First-principles data

## I-terminated Ge(100)-(2×1), one I per dimer atom, etch step (*Ge)2(*GeI)GeI + HF(g) → (*Ge)2GeIF + *GeHI (HF breaking the Ge-Ge dimer bond), 1.28 nm² cell
r²SCAN+rVV10 results
remark: this method missed its lab check on barriers; a lower path may exist
activation barrier (from the adsorbed state): 2.19 eV
transition-state energy (relative to the separated reactants): 1.95 eV
reverse barrier: 1.20 eV

## otherwise H-covered Ge(001)-2×1, reaction Si2H6(g) → SiH3* + SiH3* (dissociative adsorption; SiH3 goes to the Ge atom and SiH3 to the Sn atom) at neighbouring atoms of two dimers in one row (bare Ge and bare Sn), 2.56 nm² cell
HSE06-D3(BJ)//r²SCAN+rVV10 results
remark: r2SCAN+rVV10 missed its lab check on barriers; a lower path may exist
activation barrier (from the adsorbed state): 0.63 eV
transition-state energy (relative to the separated reactants): -0.03 eV
reverse barrier: 2.18 eV
overall barrier (largest rise from any state to a later one): 0.63 eV

## Si(110) slab with the remaining surface sites capped by H atoms, reaction GeCl3* + H* → GeCl2* + HCl(g) (elimination from an adsorbed fragment; the group's Cl leaves with the other site's H, and its Ge atom bonds to that site) at two bonded surface atoms (Ge-GeCl3 and Ge-H), 1.25 nm² cell
RPBE//r²SCAN+rVV10 results
remark: not checked against measurements; the saddle may be that of another motion
activation barrier: 1.52 eV
reverse barrier (from the adsorbed products): 0.08 eV
overall barrier (largest rise from any state to a later one, desorption included): 1.52 eV

## α-cristobalite SiO2(101) surface with 4.9 single silanol groups/nm², reaction O-W(NtBu)2(NMe2)* + N2H4 → O-W(NtBu)2(NHNH2)* + HNMe2 (co-reactant's ligand exchange; following O-H* + W(NtBu)2(NMe2)2 → O-W(NtBu)2(NMe2)* + HNMe2; the grafted W is bonded to one O of the surface), 1.63 nm² cell
rev-vdW-DF2//r²SCAN+rVV10 results
remark: r2SCAN+rVV10 missed its lab check on barriers; a higher saddle may lie on the way; a lower path may exist
activation barrier (from the adsorbed state): 1.18 eV
transition-state energy (relative to the separated reactants): 0.41 eV
reverse barrier (from the adsorbed products): 0.89 eV

## Si(110) with a monolayer of H (one on each outermost Si atom), etch step (*Si)(*SiH)2SiBr + HBr(g) → (*SiH)2SiBr2 + *SiH (HBr breaking the Si-Si back bond), 1.25 nm² cell
rev-vdW-DF2//r²SCAN+rVV10 results
remark: r2SCAN+rVV10 missed its lab check on barriers
activation barrier (from the adsorbed state): 2.14 eV
transition-state energy (relative to the separated reactants): 1.91 eV
reverse barrier: 2.34 eV

## β-Si3N4(0001) slab with 6.0 NH2 and 6.0 NH surface sites per nm², reaction N-H* + N-Ga(NH2)2* → (N)2Ga(NH2)* + NH3 (condensation; following N-H* + GaMe3 → N-GaMe2* + CH4 and then N-GaMe2* + NH3 → N-GaMe(NH2)* + CH4 and then N-GaMe(NH2)* + NH3 → N-Ga(NH2)2* + CH4; the grafted Ga is bonded to one N and one NH2 of the surface), 1.50 nm² cell
HSE06-D3(BJ)//r²SCAN+rVV10 with a CCSD(T) cluster correction results
remark: not checked against measurements; a higher saddle may lie on the way; the saddle covers only part of the step
activation barrier: 0.81 eV
reverse barrier (from the adsorbed products): 0.66 eV

## AlN(10-10) surface without adsorbates, reaction Ga(CH3)3(g) → Ga(CH3)2* + CH3* (dissociative adsorption; Ga(CH3)2 goes to the N atom and CH3 to the Al atom) at two top atoms that face each other across a trough (bare Al and bare N), 1.23 nm² cell
RPBE//r²SCAN+rVV10 results
remark: r2SCAN+rVV10 missed its lab check on barriers; a higher saddle may lie on the way; the saddle covers only a later part of the step; the saddle may be that of another motion
activation barrier (from the start of the path): 0.06 eV
transition-state energy (relative to the separated reactants): -0.70 eV

## La2O3(0001) (hexagonal, bare surface), ligand transfer O* + SF4 → O-SF3* + F*, which hands F to a top La atom (originally bonded to 6 O), 1.20 nm² cell
HSE06-D3(BJ)//r²SCAN+rVV10 results
remark: not checked against measurements
activation barrier (from the adsorbed state): 0.00 eV
transition-state energy (relative to the separated reactants): -1.44 eV
reverse barrier: 0.45 eV